{"formula": "Ta2NbGaN", "sg": "Cmc21, #36", "xc": "PET-OMat-S (machine-learned potential)", "transverse speed of sound in a polycrystal [km/s]": 2.540, "elastic Debye temperature [K]": 346.1}
{"formula": "Cu3AgCd2Si2Te8", "sg": "C2", "xc": "PET-OMat-S (machine-learned potential)", "transverse speed of sound in a polycrystal [km/s]": 1.775, "elastic Debye temperature [K]": 191.6}
{"formula": "Mg3Zn4CdS2Se2Te4", "sg": "P1", "xc": "MACE-MPA-0+D3(BJ) (machine-learned potential)", "transverse speed of sound in a polycrystal [km/s]": 1.979, "elastic Debye temperature [K]": 221.5}
{"formula": "Fe3Co3Pt2Ni2", "sg": "P4mm, #99", "xc": "DFT-r2SCAN", "transverse speed of sound in a polycrystal [km/s]": 2.800, "elastic Debye temperature [K]": 406.4}
{"formula": "Rh12TiAl3", "sg": "Fmm2, #42", "xc": "PET-MAD-S 1.6 (machine-learned potential)", "transverse speed of sound in a polycrystal [km/s]": 2.710, "elastic Debye temperature [K]": 378.2}
{"formula": "Ag2SnSi3As6", "sg": "P1", "xc": "DFT-PBEsol", "transverse speed of sound in a polycrystal [km/s]": 2.263, "elastic Debye temperature [K]": 264.5}
{"formula": "FeCo5Al4", "sg": "P4/mmm", "xc": "DFT-PBEsol", "transverse speed of sound in a polycrystal [km/s]": 4.026, "elastic Debye temperature [K]": 595.3}
{"formula": "RhCu4Ag4", "sg": "I4/mmm", "xc": "DFT-PBEsol", "transverse speed of sound in a polycrystal [km/s]": 2.091, "elastic Debye temperature [K]": 290.9}
{"formula": "Cd8Mg2SeSTe8", "sg": "P1, #1", "xc": "PET-OMat-S+D3(BJ) (machine-learned potential)", "transverse speed of sound in a polycrystal [km/s]": 1.541, "elastic Debye temperature [K]": 161.9}
{"formula": "TaNb3S10", "sg": "P1, #1", "xc": "PET-OMAD-S (machine-learned potential)", "transverse speed of sound in a polycrystal [km/s]": 2.440, "elastic Debye temperature [K]": 294.2}
{"formula": "Ni3AlZn2Ga", "sg": "C2/m, #12", "xc": "MACE-MPA-0 (machine-learned potential)", "transverse speed of sound in a polycrystal [km/s]": 2.635, "elastic Debye temperature [K]": 369.3}
{"formula": "Sr4SbAsBr2", "sg": "I-4m2, #119", "xc": "SevenNet-0 (machine-learned potential)", "transverse speed of sound in a polycrystal [km/s]": 1.813, "elastic Debye temperature [K]": 185.6}
{"formula": "Li2MgZrSeS3", "sg": "Pm, #6", "xc": "PET-MAD-S 1.6 (machine-learned potential)", "transverse speed of sound in a polycrystal [km/s]": 3.171, "elastic Debye temperature [K]": 394.9}
{"formula": "MnCo2Ru3", "sg": "Amm2, #38", "xc": "SevenNet-l3i5 (machine-learned potential)", "transverse speed of sound in a polycrystal [km/s]": 2.782, "elastic Debye temperature [K]": 396.9}
{"formula": "Zr4Co3NiGe4", "sg": "I-42m, #121", "xc": "SevenNet-0 (machine-learned potential)", "transverse speed of sound in a polycrystal [km/s]": 2.215, "elastic Debye temperature [K]": 296.1}
{"formula": "Sc6MgZnO2", "sg": "Fm-3m, #225", "xc": "SevenNet-l3i5 (machine-learned potential)", "transverse speed of sound in a polycrystal [km/s]": 3.152, "elastic Debye temperature [K]": 406.3}
{"formula": "AlGa3N2PSb", "sg": "Imm2, #44", "xc": "PET-OMat-S (machine-learned potential)", "transverse speed of sound in a polycrystal [km/s]": 3.094, "elastic Debye temperature [K]": 394.9}
{"formula": "TaNb2Mo13", "sg": "P4/mmm, #123", "xc": "MACE-MPA-0 (machine-learned potential)", "transverse speed of sound in a polycrystal [km/s]": 3.198, "elastic Debye temperature [K]": 423.2}
{"formula": "Sr4CaBi2O2", "sg": "P4/mmm", "xc": "DFT-PBEsol", "transverse speed of sound in a polycrystal [km/s]": 2.229, "elastic Debye temperature [K]": 244.4}
{"formula": "Cd3Hg3S2Se4", "sg": "P1", "xc": "Stillinger-Weber (force field)", "transverse speed of sound in a polycrystal [km/s]": 1.990, "elastic Debye temperature [K]": 220.7}
{"formula": "FeMn2CoNi8", "sg": "P-31m, #162", "xc": "DFT-r2SCAN", "transverse speed of sound in a polycrystal [km/s]": 2.998, "elastic Debye temperature [K]": 447.2}
{"formula": "Cd4ZnSTe2Se2", "sg": "C2", "xc": "PET-MAD-S 1.6 (machine-learned potential)", "transverse speed of sound in a polycrystal [km/s]": 1.744, "elastic Debye temperature [K]": 189.4}
{"formula": "BaSrNiPtPb6", "sg": "Amm2, #38", "xc": "PET-OMat-S (machine-learned potential)", "transverse speed of sound in a polycrystal [km/s]": 1.163, "elastic Debye temperature [K]": 126.2}
{"formula": "CdSn3Te4", "sg": "Pm-3m, #221", "xc": "MACE-MPA-0 (machine-learned potential)", "transverse speed of sound in a polycrystal [km/s]": 1.746, "elastic Debye temperature [K]": 182.7}